Within transition-state theory on r2SCAN+rVV10, the reaction O-AlMeCl* + NH3 → O-AlCl(NH2)* + CH4 (co-reactant's ligand exchange; following O-H* + AlMe2Cl → O-AlMeCl* + CH4; the grafted Al is bonded to one O and one OH of the surface) on low-cristobalite SiO2(101) with 4.9 single silanol groups per square nanometre (lateral cell area of 1.63 nm²) (remark: this method missed its lab check on barriers) is found to have a log10 r (r in s⁻¹ per free site), from the gas phase at 1 Torr and 300 °C of 1.1, a log10 r (r in s⁻¹ per free site), from the gas phase at 1 Torr and 400 °C of 1.1, a log10 of the rate coefficient in s⁻¹ for crossing the barrier out of the adsorbed state at 100 °C of -4.3, a log10 of the rate coefficient in s⁻¹ for crossing the barrier out of the adsorbed state at 200 °C of -0.9, a log10 of the rate coefficient in s⁻¹ for crossing the barrier out of the adsorbed state at 300 °C of 1.3 and a log10 of the rate coefficient in s⁻¹ for crossing the barrier out of the adsorbed state at 400 °C of 2.8.